Computed values

α-cristobalite SiO2(101) with 4.9 single silanols per nm², band of the wag of CH2 bonded to two C (mixed with the wag of CH2 bonded to C and N; bend of OH bonded to Si; the higher in wavenumber of 2 such; one mode per cell) at the reacting site after the step O-H* + SiMe3(NC4H8) → O-SiMe2(NC4H8)* + CH4, 1.6 nm² cell
functional: PBEsol
remark: not checked against measurements; the product may have lower forms; rough, from few k-points
total in-plane IR intensity per cell (both components added): 0.5 km/mol

the gas-phase oxygen transfer IrCl(CO)2 + N2O → IrOCl(CO)2 + N2
functional: transition-state theory with Eckart tunneling on CCSD(T)//ωB97X-D3(BJ)
remark: the same calculation in ωB97M-V missed its lab check on rates; part of the path wasn't followed, so the barrier may be higher; needs a change of spin, so may be far slower; strong spin-orbit coupling is left out; a far lower saddle may exist; its basis overbinds saddles with such heavy atoms, so the barrier is probably too low
singlet-channel log₁₀[k∞(100 °C)/(cm³ molecule⁻¹ s⁻¹)]: -23.7
singlet-channel log₁₀[k∞(200 °C)/(cm³ molecule⁻¹ s⁻¹)]: -21.4
singlet-channel log₁₀[k∞(300 °C)/(cm³ molecule⁻¹ s⁻¹)]: -19.9
singlet-channel log₁₀[k∞(400 °C)/(cm³ molecule⁻¹ s⁻¹)]: -18.8

Tb-doped antipolar orthorhombic Pbca Hf0.5Zr0.5O2 with 12.5% Tb on the cation sites and 3.12% charge-compensating O vacancies on the O sites, stress-free, one quasi-random Hf14Zr14Tb4O62 cell
functional: r2SCAN+rVV10
effective coordination number of oxygen: 3.4
average bond length of O: 2.146 Å

amorphous In-Zn-O with In:Zn = 2:1, In atom (bonded to 6 O at 2.12 to 2.28 Å), defect-free, quenched sample 4
functional: HSE06 on r2SCAN geometries
remark: such values missed their lab check, which had only other elements; a learned potential made the glass
quadrupole coupling constant C_Q of ¹¹⁵In: 142 MHz

monoclinic (P21/c) ZrO2 with Ga on 6.25% of the cation sites and compensating vacancies on 1.56% of the O sites, clamped to the polar phase's (001) plane at +2% biaxial strain, in its own lowest orientation, one quasi-random Zr30Ga2O63 cell
functional: HSE06 on r2SCAN+rVV10 geometries
remark: not checked against measurements
ΔE relative to the polar Pca2_1 film: -89.2 meV per formula unit

aqueous [Cu(NH3)3(H2O)3]³⁺, octahedral, singlet
functional: B3LYP-D4/C-PCM with no outer waters
length of the Cu–ammine bond: 1.912 Å
shortest Cu–O(aqua) bond length: 1.945 Å
max. copper–water bond length r(Cu–Ow): 2.357 Å

atomic I adsorbed on Si-terminated C54-TiSi2(111) precovered with 6.6 I per nm², 1.36 nm² cell
functional: rev-vdW-DF2
remark: the surface itself rearranges
shortest interfacial I–Si bond, adsorbate I to surface Si: 2.71 Å
shortest interfacial I–Ti bond, adsorbate I to surface Ti: 2.76 Å

4H-SiC, Be_Si-Be_Si pair, 4H polytype, charge -1, spin 1/2, on the hexagonal site of Si and the hexagonal site of Si, about C1 symmetry, nucleus: C with 1 Be at 1.80 Å and 3 Si at 1.84 to 1.86 Å, 3.21 Å from the atom with the most spin
functional: DD-PBE0 on HSE06 geometries
isotropic HFCC for ¹³C: 13.0 MHz
anisotropic ¹³C HFC A_aniso (A∥ = A_iso + 2A_aniso): 7.02 MHz
spin density integrated over the atom's Voronoi cell: 0.066 electrons

RuO4 adsorbed on fluorinated bixbyite Y2O3(111) with 3.1 bridging F per nm², coverage 0.52 per nm², intact
functional: RPBE-D3//r2SCAN+rVV10
remark: not checked against measurements
binding energy to the surface (negative if bound): -0.71 eV

clean rutile TiO2(110) slab, ordered monolayer of the carboxylic acid C7H6O2 (R-COOH → RCOO* + H*, R = phenyl, H* on a surface anion)
functional: rev-vdW-DF2
remark: not checked against measurements; sensitive to the slab's thickness; a small difference, which magnifies errors; at one density or more, not every molecule is bonded to the surface; at one density or more, protons moved, so the layer isn't quite the equation's product
incremental reaction energy per added molecule (3.49 → 5.23 nm⁻², negative if exothermic): -1.2 eV

regular Al-O bond near the interface of SiO2 on the polar faces of Al0.25Ga0.75N, 0.1 Å into the amorphous SiO2 from interface 1, the metal face, (0001), of Al0.25Ga0.75N against SiO2, total charge 0, reaction: Al-O + H2O → Al-OH + H-O
functional: HSE06
remark: one path at one site in one model; may include a change elsewhere in the stack; not checked against measurements
energy of the initial state with respect to the neutral site plus free H2O: -2.11 eV
ETS − E(site⁰) − E(H2O, gas): 0.24 eV
formation energy of the final state from the neutral site and gas-phase H2O: 0.08 eV

gas-phase formation of SiH3NHN(CH3)2 and HN(CH3)2 from SiH3N(CH3)2 and (CH3)2NNH2 by protonolysis
functional: ωB97X-D3(BJ)
ΔS‡(298 K, 1 bar) relative to separated reactants on the singlet surface: -193.5 J/(mol K)
ZPE(TS) − ΣZPE(isolated reactants) for the singlet path: -3.5 kJ mol⁻¹

gaseous SeF, name: selenium monofluoride
functional: G0W0@ωB97X-D3(BJ)//ωB97X-D3(BJ)
remark: not checked against measurements
ionisation energy of occupied level 1, counted from the highest, degenerate levels grouped: 9.7 eV
ionisation energy of occupied level 2, counted from the highest, degenerate levels grouped: 10.1 eV
ionisation energy of occupied level 3, counted from the highest, degenerate levels grouped: 11.2 eV
ionisation energy of occupied level 4, counted from the highest, degenerate levels grouped: 15.5 eV
ionisation energy of occupied level 5, counted from the highest, degenerate levels grouped: 16.0 eV
ionisation energy of occupied level 6, counted from the highest, degenerate levels grouped: 16.1 eV

vacant O site near the interface of orthorhombic-phase Hf0.5Zr0.5O2(100) on amorphous Al2O3, 5.8 Å into the orthorhombic Hf0.5Zr0.5O2 from interface 2, at a site bonded to 2 Hf + 1 Zr
functional: HSE06
remark: one site in one model; this method missed its lab check
unrelaxed +1 → 0 transition level above the valence band of orthorhombic Hf0.5Zr0.5O2: 5.07 eV
lattice relaxation energy following the vertical +1 → 0 transition: 0.94 eV
unrelaxed 0 → +1 transition level above the valence band of orthorhombic Hf0.5Zr0.5O2: 3.10 eV
lattice relaxation energy following the vertical 0 → +1 transition: 1.03 eV
ΔQ between the relaxed geometries of charge states +1 and 0: 3.4 amu^½ Å

a shorted capacitor of wurtzite Al0.67Sc0.33N (0001) between Ti-ended TiN(111) electrodes, 8 cation planes thick, ordered alloy with zigzag chains of the rarer cation, rock-salt TiN strained to fit the film, single domain, with Ga in place of all the outermost cations at its top interface
functional: r2SCAN+rVV10
remark: not checked against measurements; the electrode is strained by up to 5.6%; an interface reacted; carriers spilled into the film in r2SCAN+rVV10, so barriers and fields reflect a pinned band edge, not the interface; such voltages were far off in lab checks, mostly with the wrong sign
built-in bias from the top-minus-bottom electron barrier difference at zero electric displacement: -1.14 V

bare cubic TaN(100), distorted, C atom (bonded to 2 O and C, and to Ta of the surface) of intact adsorbed CF3COOH, coverage 0.65 per nm²
functional: r2SCAN+rVV10
remark: the thin slab distorts; the surface is metastable, as it has a lower form
minimum C–O bond length: 1.40 Å
largest bonded C–O distance: 1.52 Å
bonded C–C distance: 1.52 Å
length of the C-Ta bond to the substrate: 2.27 Å
height along the surface normal, measured from the adsorbate-free slab's topmost heavy atom: 1.4 Å

gaseous Sc(NMe2)3, name: tris(dimethylamido)scandium
functional: binary-encounter-Bethe (BEB) theory on G0W0 levels//ωB97X-D3(BJ)
remark: not checked against measurements
total electron impact ionisation cross-section at 50 eV: 29.6 Å²
total electron impact ionisation cross-section at 70 eV: 31.1 Å²
total electron impact ionisation cross-section at 100 eV: 30.1 Å²
total electron impact ionisation cross-section at 200 eV: 23.8 Å²
total electron impact ionisation cross-section at 500 eV: 13.9 Å²
total electron impact ionisation cross-section at 1000 eV: 8.41 Å²

gaseous Ge(NHMe)(NEtMe), name: (ethylmethylamido)(methylamido)germanium
functional: G0W0@ωB97X-D3(BJ)//ωB97X-D3(BJ)
ionisation energy of occupied level 1, counted from the highest, degenerate levels grouped: 8.2 eV
ionisation energy of occupied level 2, counted from the highest, degenerate levels grouped: 9.0 eV
ionisation energy of occupied level 3, counted from the highest, degenerate levels grouped: 9.4 eV
ionisation energy of occupied level 4, counted from the highest, degenerate levels grouped: 11.7 eV
ionisation energy of occupied level 5, counted from the highest, degenerate levels grouped: 12.5 eV
ionisation energy of occupied level 6, counted from the highest, degenerate levels grouped: 13.1 eV

ordered In0.25Al0.75As (P-43m), Bi_As, an ordered alloy
functional: G₀W₀@r2SCAN + r2SCAN relaxation energies
remark: not converged with the cell's size; spin-orbit coupling matters here, and is left out; a charge may not be stable; not checked against measurements
charge-state transition level (+/0) referenced to the VBM: -0.07 eV

gaseous Ti(NMe2)2(OH)2, name: bis(dimethylamido)dihydroxotitanium
functional: G0W0@ωB97X-D3(BJ)//ωB97X-D3(BJ)
remark: not checked against measurements
ionisation energy of occupied level 1, counted from the highest, degenerate levels grouped: 8.3 eV
ionisation energy of occupied level 2, counted from the highest, degenerate levels grouped: 8.5 eV
ionisation energy of occupied level 3, counted from the highest, degenerate levels grouped: 10.9 eV
ionisation energy of occupied level 4, counted from the highest, degenerate levels grouped: 11.1 eV
ionisation energy of occupied level 5, counted from the highest, degenerate levels grouped: 11.2 eV
ionisation energy of occupied level 6, counted from the highest, degenerate levels grouped: 11.7 eV

adsorbed CH2OH → adsorbed HCHO + adsorbed H on θ-CuAl2(101) with Al/Cu termination
functional: rev-vdW-DF2
O-H bond length in the transition state (breaking bond): 1.40 Å
magnitude of the imaginary frequency at the transition state in the rigid-slab approximation: 1241 cm^-1
Bader charge on the adsorbate in the transition state (net): -1.46 e
ZPE correction to Ea,fwd: -0.19 eV

amorphous-phase Ga2O3, Ga atom (bonded to 4 O; 2.43 Å from the defect) at an O vacancy holding two H (charge +2; as one H on metal and a hydroxyl; the missing O was bonded to 3 Ga; nearest metals Ga at 1.8 Å, Ga at 1.9 Å, Ga at 2.3 Å, Ga at 3.0 Å and Ga at 3.7 Å)
functional: HSE06 on r2SCAN geometries
remark: such values missed their lab check; a learned potential made the glass
gallium-71 quadrupolar coupling C_Q: -20.9 MHz

AlAs (F-43m), substitutional O on the As site at the As-core 30° Shockley partial, Burgers vector 1/6⟨112⟩, line along ⟨110⟩, glide plane (111), core structure: glide set, with its core atoms paired along the line, one defect per 16.1 Å of line
functional: r2SCAN
nearest-neighbour distance of O in the bulk, charge state +1: 1.93 Å
Lowdin charge of O, bulk defect in charge state +1: -0.80 e

initially bare Pd(100), after adsorbing 0.8 Cl per nm², 1.21 nm² cell
functional: r2SCAN+rVV10
remark: its electronic state is in doubt; r2SCAN+rVV10's magnetism here may be an artefact
mean net atomic charge (Bader) of added Cl with 4 Pd neighbours: -0.43 e
mean Cl-Pd bond length for added Cl bonded to 4 Pd: 2.525 Å